Computed values

- amorphous SiO2 with an areal fluorine density of 4.1 atoms/nm², etch step (*O)2SiF2 + HF(g) + HF(g) → (*O)SiF3 + *OH + HF(g) (HF breaking the Si-O back bond, with a second HF as the proton's relay; once the site has reacted with 1 HF), at the Si that starts bonded to F at 1.56, F at 1.57, O at 1.60 and O at 1.60 Å, whose 1.60 Å bond breaks, 1.45 nm² cell: transition-state theory on r²SCAN+rVV10 (remark: this method missed its lab check on barriers; a higher saddle may lie on the way; one patch of a glass that a learned potential made; one site of one small amorphous model; the surface is metastable, as it has a lower form) log10 of the elementary-step rate constant in s⁻¹ from the adsorbed state at T = 25 °C -1.1, log10 of the elementary-step rate constant in s⁻¹ from the adsorbed state at T = 250 °C 4.3, log10 of the elementary-step rate constant in s⁻¹ from the adsorbed state at T = 600 °C 7.2